DFT results

Rb<sub>2</sub>NaCuF<sub>6</sub> (Fm-3m) was studied in a test of r2SCAN's magnetic order (no splitting calculated), where its mean altermagnetic spin-splitting energy calculated with the HSE06 hybrid functional equals 0.000 eV.

ScHCl2 (P63/mmc) was studied in r2SCAN+rVV10, where its crystallographic density D<sub>x</sub> equals 2.89 g/cm3, its energy above the lowest-energy combination of other phases equals -7 meV/atom and its cohesion energy equals 4.20 eV atom⁻¹.

Within r2SCAN+rVV10, Cu<sub>2</sub>GaS<sub>2</sub>Br (I-4m2) is found to have a thermal pressure coefficient at room temperature (r2SCAN) of 2.17 MPa/K.

LaTm3S6 (P21/m) was studied in GW (G₀W₀@r2SCAN) (remark: 4f levels left out), where its calculated E<sub>gap</sub> equals 2.31 eV.

Within r2SCAN, Ca2FeGaO5 (Ima2) is found to have a formation enthalpy of -2.53 eV atom⁻¹.

Within r2SCAN, OsBeSi (I4mm) is found to have a calculated E<sub>gap</sub> of 0.65 eV.

Within PBE, Mg3RuP2 (Pn-3m) is found to have a net magnetization of 0.00 μB/atom.

Within r2SCAN with spin-orbit coupling, Li<sub>2</sub>BaCdAs<sub>2</sub> (P3m1) is found to have a r2SCAN valence-band split-off energy of 0.274 eV, a spin splitting at the top of the valence band with the r2SCAN meta-GGA of 18 meV, an α<sub>R</sub> (VBM, r2SCAN) of 0.03 eV Å, a r2SCAN spin splitting at the conduction band minimum of 2 meV and a Rashba coupling strength α<sub>R</sub> at the bottom of the conduction band in r2SCAN of 0.27 eV Å.